DFT results

We ran r2SCAN+U on TiIrSiO₆ in P4₂nm, no. 102 and found that its average volume per atom is 9.6 Å³ per atom. We ran r2SCAN+rVV10 on HfSbPS₆ in P1̄, no. 2 and found that its formation energy from the elements is -0.78 eV atom⁻¹. When K₂Si₂O₅·10H₂O in C2, no. 5 is calculated with HSE06 hybrid DFT, the calculated band-gap energy is 6.59 eV. We ran r2SCAN+U on Co₂InAlO₆ in P2₁/c, no. 14 and found that its average volume per atom is 9.4 Å³ per atom. When Pt2NiIn in P4/mmm is calculated with r2SCAN meta-GGA, the site magnetic moment (max.) is 0.71 μ_B, the saturation magnetisation μ_0M_s is 0.16 T, the abs((N_↑ − N_↓)/(N_↑ + N_↓)) at E_F is 54 % and the min(E_non-FM) − E_FM is 7 meV per magnetic atom. We ran HSE06 hybrid DFT on Tl₃In₂O₅(OH)₅ in Pnma, no. 62 and found that its calculated direct band gap is 2.09 eV and its bandgap calculated with spin–orbit coupling (SOC) is 2.09 eV. When Mg₃NiTi₅N₉ in C2/m, no. 12 is calculated with r2SCAN meta-GGA (remark: the magnetic order is undecided), the magnetic moment is 0.09 Bohr magnetons per atom. We ran r2SCAN+U on CuMn(CO₃)₂ in C2/m, no. 12 and found that its site magnetic moment (max.) is 4.20 μ_B, its saturation magnetisation μ_0M_s is 0.40 T and its min(E_non-FM) − E_FM is -50 meV per magnetic atom. When Ni₂GaAlS₅ in R3m, no. 160 is calculated with r2SCAN+rVV10, the E_compound − E_competing phases is 7 meV per atom and the cohesive energy is 4.36 eV atom⁻¹. We ran diffusion Monte Carlo on cohesion (with LDA's fixed nodes) on Ca3SbP in R3c and found that its DMC cohesive energy is 3.48 eV atom⁻¹. We ran G0W0 with spin-orbit coupling on RbZnSb in P6₃/mmc, no. 194 and found that its calculated band-gap energy is 1.15 eV. When Ti₁₁V₁₃O₅₄ in P1̄, no. 2 is calculated with r2SCAN+U, the bulk modulus is 13 GPa. When Ca₄Lu₂Mn₃Al₉ in C2, no. 5 is calculated with r2SCAN meta-GGA, the magnetic moment is 0.00 Bohr magnetons per atom. We ran r2SCAN+rVV10 on AgBi₂GaO₅ in P1̄, no. 2 and found that its density is 8.35 g/cm³, its E_compound − E_competing phases is 73 meV per atom and its cohesive energy is 4.16 eV atom⁻¹. We ran r2SCAN+U on SrNiHf2O6 in P21 and found that its density is 8.32 g/cm³ and its E_compound − E_competing phases is 145 meV per atom. We ran r2SCAN meta-GGA on the (011̄2) surface plane of Sc₂Mn₃Ni in R3̄m, no. 166 and found that its surface energy is 1.77 J/m². When ZrSnSe₃ in Pnma, no. 62 is calculated with r2SCAN meta-GGA, the average volume per atom is 28.4 Å³ per atom. When Ni₄Pd₄CuCd in P4/mmm, no. 123 is calculated with r2SCAN meta-GGA, the density is 10.45 g/cm³, the cohesive energy is 4.06 eV atom⁻¹ and the density of states at the Fermi level is 0.536 per eV per atom. When the (100) surface plane of Ag₃CuTeS in I4₁md, no. 109 is calculated with r2SCAN+rVV10, the surface energy is 0.39 J/m². We ran rev-vdW-DF2 on BiTaCl8 in Pnma and found that its magnetic moment is 0.00 Bohr magnetons per atom. We ran DFT (PBEsol) on Ni2Pd6B in Pmmm and found that its shear modulus is 53 GPa and its Young's modulus E is 147 GPa. When the (010) surface plane of TlCu₃Ti₂Te₅ in Cmcm, no. 63 is calculated with r2SCAN meta-GGA, the surface energy is 0.06 J/m². When CuV₂S₄ in P3̄m1, no. 164 (treated as non-magnetic) is calculated with r2SCAN meta-GGA, the average volume per atom is 16.8 Å³ per atom. When Mg₂NbN₃ in P2₁/c, no. 14 is calculated with r2SCAN, harmonic, the lowest zone-centre optical mode frequency calculated with r2SCAN (negative if imaginary) is 97 1/cm, the largest vibrational wavenumber at the Brillouin-zone centre (r2SCAN, LO shift omitted) is 758 1/cm, the lowest cell-doubling phonon frequency (r2SCAN, negative if imaginary) is 66 1/cm, the r2SCAN most negative phonon frequency (0 if no imaginary modes) is 0 1/cm, the maximum phonon frequency (r2SCAN) is 786 1/cm and the r2SCAN phonon frequency averaged over all modes is 397 1/cm.